SnV2Sb (No. 51), SL with (m, n) = (2, 2) by r²SCAN -> volume 19.5 Å³ per atom
TaNbNi3 (P21/m), 2 + 2 superlattice by MACE-MPA-0 (machine-learned potential) -> volume 13.9 Å³ per atom
Al2PdNiMg4 (No. 187), SL with (m, n) = (1, 1) by GGA-PBEsol -> density of states within about 0.4 eV of the Fermi level 0.345 states/eV per atom
BaCuSi2 (Cmcm) by SCAN+rVV10 (remark: doubtful: it includes the strain energy of another functional's geometry) -> formation energy -0.29 eV per atom
wurtzite gallium(III) arsenide by HSE -> calculated band gap 1.28 eV [experiment: GaAs (zincblende, F-43m): band gap = 1.43 eV]
CdAgLaP2 (No. 156) by HSE -> hole mass (harmonic mean over directions) 0.244 m_e
TaNbMo8 (P4/n), 2 + 2 superlattice by SevenNet-0 (machine-learned potential) -> bulk modulus 232 GPa
PtCo2Ti (No. 123) by PET-OMat-S (machine-learned potential) -> bulk modulus 187 GPa
Zn2Pt3 (R-3m) by MS1 (remark: doubtful: it includes the strain energy of another functional's geometry) -> formation energy -0.17 eV per atom
AuPtTaMg (No. 99), SL with (m, n) = (1, 1) by MACE-MPA-0 (machine-learned potential) -> elastic Debye temperature 250.7 K
Te2As2S, sheet, 2L, parallel, top-layer Te over bottom-layer As by HSE06+D3 -> electron affinity 3.85 eV
RuFeV2 (No. 123), SL with (m, n) = (1, 1) by GGA-PBEsol -> volume 12.4 Å³ per atom